reaction Rh(EtCp)(chd)* → Rh(chd)* + (EtCp)* on Rh(111) precovered with 10.2 H per nm², 1.57 nm² cell, chd: 1,3-cyclohexadiene by harmonic transition-state theory on RPBE//rev-vdW-DF2 (remark: any barrier to entering the layer is left out; DFT didn't follow the whole path; the saddle is mainly another motion than the bond's breaking; may be too fast, as any rise to the separated fragments isn't counted) -> log10(sr) at 300 °C, with sr the reactive sticking coefficient without blocking by the layer -19.8
CH3CCHCCH3 adsorbed on Al/Cu-terminated θ-CuAl2(101) by RPBE//rev-vdW-DF2 (remark: the same calculation in rev-vdW-DF2 missed its lab check; the surface itself rearranges) -> E_form using CH4 gas and H2 gas as references 6.39 eV
molybdenum disilicide (MoSi2) (space group I4/mmm, #139), freestanding (101) thin film (t = 1.19 nm), 12 atomic planes, both surfaces ending in Si 0.99 Å above the adjacent Mo plane as cut, ordered N overlayer adsorbed on the upper surface at a coverage of 7.4 atoms nm⁻² by DFT-r2SCAN (remark: not checked against measurements; partly reconstructed from the ideal cut) -> adsorption energy per N atom relative to ½ N2 (negative = bound, no ZPE) -0.53 eV
adsorbate-free β-Si3N4(0001), C atom (in C12H9Co2O6; bonded to C and 2 Co, and to Si of the surface) of reacted dicobalt hexacarbonyl tert-butylacetylene (split into C12H9Co2O6 (on N and Si) and H (on N)), θ = 0.67 nm⁻² by r2SCAN+rVV10 (remark: the surface is metastable, as it has a lower form; other products may be lower) -> internuclear distance of the carbon-carbon bond 1.35 angstrom, length of the shortest carbon–cobalt bond 1.92 angstrom, largest bonded C–Co distance 1.96 angstrom, distance from adsorbate C to the bonded surface Si atom 1.78 angstrom, height h above the top non-H atom of the adsorbate-free slab 1.3 angstrom
rhombohedral yttrium oxyfluoride, Ag atom occupying an Y lattice site (AgY) by r2SCAN with HSE06 band edges (remark: less sure for a partly filled d or f shell; a lower state may be missing; an unsure finite-size correction; the carriers may be the host's own; a charge may not be stable; the host's gap may be too narrow) -> ε(2−/4−) − Ev 6.33 eV, Ec − ε(2−/4−) 0.31 eV
niobium disilicide (NbSi2) (space group P6222, #180), Mo impurity, rich limits from the elemental reference phases or the onset of spontaneous vacancy formation, neglecting secondary compound phases by RPBE on r2SCAN geometries (remark: the same calculation in r2SCAN missed its lab check; this route is in doubt) -> Nb-rich equilibrium activation enthalpy of diffusion via V_Nb, with its most stable site as the zero of energy 8.29 eV, equilibrium activation energy Q for diffusion via Nb vacancies in the Si-rich limit, measured from its lowest-energy site 6.71 eV
the gas-phase protolysis Nb(CH3)3Cl2 + N2H4 → Nb(NH2NH)(CH3)3Cl + HCl by PBE0-D3(BJ)//ωB97X-D3(BJ) (remark: the same calculation in ωB97M-V missed its lab check on activation energies; a lower saddle may exist; a far lower saddle may exist) -> ΔH‡ (298 K, singlet path, vs. separated reactants) 19.4 kJ/mol
acetic acid adsorbed on Pt(111), with a quarter layer of O in fcc hollows (2×2), coverage 0.94 per nm², reacted: split into C2H3O (on O and Pt) and OH (on Pt), 1 C-O bond opened by r2SCAN+rVV10 (remark: not checked against measurements; other products may be lower) -> reactive adsorption energy from the gas (negative if exothermic) -0.92 eV
an antiparallel bilayer of MgCl2 on PtSe2 in AbC BaC stacking, sites lettered from the bottom, anions in capitals, strained to a common lattice by DFT (LDA) (remark: not checked against measurements) -> E_VBM − E_vac (top side) -5.633 eV, energy of the conduction band bottom with the top-side vacuum level set to zero -4.295 eV
2H-molybdenum diselenide, Ag atom occupying a Mo lattice site (AgMo) by DD-RSH-CAM (remark: a charge may not be stable) -> lowest stable charge state -2 e
layered hexagonal (held flat) AlN with Fe on 8.33% of the cation sites, stress-free, one quasi-random Al44Fe4N48 cell by DFT-r2SCAN (remark: not checked against measurements) -> energy difference from the wurtzite phase, E − E_wurtzite 218.2 meV per formula unit
chlorinated m-HfO2(-111), Cl areal density 9.2 × 10¹⁴ cm⁻², reaction Hf(CH3COO)2* + Cl* + CH3COOH(g) → Hf(CH3COO)3* + HCl(g) at a top Hf atom (originally bonded to 4 O and 3 Cl), simulation cell with a 1.31 nm² cross-section parallel to the surface by HSE06-D3(BJ)//r2SCAN+rVV10 (remark: not checked against measurements; includes the strain of a crowded layer; may include a rearrangement of the surface) -> ligand-uptake reaction energy -0.69 eV